Formula, Symmetry, Case, Method, Remark, Ballistic conductance [G₀], Ballistic conductance per unit area [×10¹⁵ S/m²], Ballistic conductance per unit area normalised by its bulk value, "Relative conductivity σ/σ_bulk (constant-τ approximation, same τ for both)"
W2N, I41/amd, "isolated [100] nanowire with a diameter of 0.46 nm, made, 6 atoms per repeat, as W4N2, 300 K, current along the wire", PBEsol + non-self-consistent spin-orbit coupling on rescaled r²SCAN geometries, "not checked against measurements; run without spin, though it may be magnetic", 2.52, 1.17, 1.31, 1.42
Nb3Al, Pm-3n, "isolated [110] nanowire with a diameter of 0.58 nm, made, 11 atoms per repeat, as Al3Nb8, 300 K, current along the wire", DFT (r2SCAN), "not checked against measurements; partly reconstructed from the ideal cut; magnetic here, unlike the bulk, perhaps spuriously; functionals differ widely on its moments; gapped, so only thermal carriers conduct and the value is very unsure", 0.102, 0.0299, 0.0299, 0.0146